First-principles data

| formula | case | functional | remark | result |
|---|---|---|---|---|
| elementary step CH2NC* + O* → CHNC* + OH* on Ru(0001) | - | harmonic transition-state theory on r2SCAN+rVV10//rev-vdW-DF2 | the same calculation in rev-vdW-DF2 missed its lab check on barriers | log10 of the forward rate constant in s⁻¹ (200 °C, per site at unit coverages) -3.5; log10 of the forward rate constant in s⁻¹ (300 °C, per site at unit coverages) -0.7; log10 of the forward rate constant in s⁻¹ (400 °C, per site at unit coverages) 1.3; log10 of the backward rate constant in s⁻¹ (300 °C, per site at unit coverages) 3.6 |
| the reaction Rh(acac)(cod)* → Rh(CH3C(O)CHC(CH2)O)(cod)* + H* on Rh(111) precovered with 5.1 H per nm² | 1.57 nm² cell, acac: acetylacetonate, cod: 1,5-cyclooctadiene | harmonic transition-state theory on optB88-vdW//rev-vdW-DF2 | the same calculation in rev-vdW-DF2 missed its lab check on clean surfaces' barriers; may be too fast, as any rise to the separated fragments isn't counted | log10 of the forward rate constant in s⁻¹ (200 °C) 8.3; log10 of the forward rate constant in s⁻¹ (300 °C) 9.1; log10 of the forward rate constant in s⁻¹ (400 °C) 9.7 |
| the reaction SiCl(CH3)3* → Si(CH3)3* + Cl* on Ir(111) | - | harmonic transition-state theory on RPBE//rev-vdW-DF2 | the reactant is unbound in this method, so this means little | log10 of the forward rate constant in s⁻¹ (200 °C) 0.8; log10 of the forward rate constant in s⁻¹ (300 °C) 2.7; log10 of the forward rate constant in s⁻¹ (400 °C) 4.1 |
| bond scission of adsorbed MoOI4 that gives MoI4* and O* on molybdenum (321) | - | harmonic transition-state theory on rev-vdW-DF2 | this method missed its lab check on barriers; only an estimate, as no saddle converged; further bonds break past the saddle | log10 of the forward rate constant in s⁻¹ (200 °C) 11.3; log10 of the forward rate constant in s⁻¹ (300 °C) 11.5; log10 of the forward rate constant in s⁻¹ (400 °C) 11.7; log10 of the backward rate constant in s⁻¹ (300 °C, per site at unit coverages) 9.7; log10 of the reaction probability per collision from the gas (300 °C) 0.0 |
| surface reaction MoF5* + SiI3* ⟶ MoF4* + SiFI3* on the Si-terminated tetragonal MoSi2(112) slab | - | harmonic transition-state theory on rev-vdW-DF2 | this method missed its lab check on barriers; only an estimate, as no saddle converged | log10 of the forward rate constant in s⁻¹ (200 °C, per site at unit coverages) -14.1; log10 of the forward rate constant in s⁻¹ (300 °C, per site at unit coverages) -9.2; log10 of the forward rate constant in s⁻¹ (400 °C, per site at unit coverages) -5.8 |
| CH3NH* → CH3N* + H* on the Al-terminated Al3Ta(110) surface | - | harmonic transition-state theory on optB88-vdW//rev-vdW-DF2 | the same calculation in rev-vdW-DF2 missed its lab check on barriers | log10 of the forward rate constant in s⁻¹ (200 °C) 0.5; log10 of the forward rate constant in s⁻¹ (300 °C) 2.8; log10 of the forward rate constant in s⁻¹ (400 °C) 4.5; log10 of the backward rate constant in s⁻¹ (300 °C, per site at unit coverages) 4.4 |
| the reaction ScHCl2* → ScCl2* + H* on Al/Sc-terminated Al3Sc(111) | - | harmonic transition-state theory on optB88-vdW//rev-vdW-DF2 | the same calculation in rev-vdW-DF2 missed its lab check on barriers | log10 of the forward rate constant in s⁻¹ (200 °C) 11.1; log10 of the forward rate constant in s⁻¹ (300 °C) 11.5; log10 of the forward rate constant in s⁻¹ (400 °C) 11.7; log10 of the backward rate constant in s⁻¹ (300 °C, per site at unit coverages) 10.8 |